HfZrO4 (space group #7), Au dopant on a Hf site, net spin 0 μB at charge +1 and 1 μB at charge 0 by DD-r2SCAN (remark: the host also self-traps holes; such values missed their lab check) → photon energy of vertical emission on hole capture at charge 0, if radiative 0.15 eV, vertical valence-band-to-defect transition energy, initial charge +1 3.32 eV
the gas-phase dissociative electron attachment e⁻ + Te(NH2)(NEt2) → Te(NEt2) + NH2⁻ by r2SCAN-D4//ωB97X-D3(BJ) (remark: not checked against measurements) → thermodynamic energy threshold E_thr at 0 K 1.44 eV